{"compound": "Pb2CdS2Se", "space_group": "C2/m, monoclinic", "method": "hybrid DFT (HSE06)", "heat of formation [eV/atom]": -0.58}
{"compound": "Pb2Nb2O7", "space_group": "C2/m", "method": "DFT (PBEsol)", "hole effective mass mh* harmonically averaged over directions [m₀]": 0.650}
{"compound": "AlSiO3", "space_group": "P-31m, trigonal", "method": "hybrid DFT (HSE06)", "atomic volume [A^3/atom]": 10.7}
{"compound": "RhAuCu4", "space_group": "Pmmm", "system": "-3% biaxial strain in the (001) plane", "method": "DFT (PBEsol)", "calculated E_gap [eV]": 0.00}